{"compound": "Ta2O5", "space_group": "Cmmm", "expt.": "Ta2O5 (phase not stated): band gap 3.9 eV", "method": "PBE+rVV10L", "theoretical bandgap [eV]": 2.20}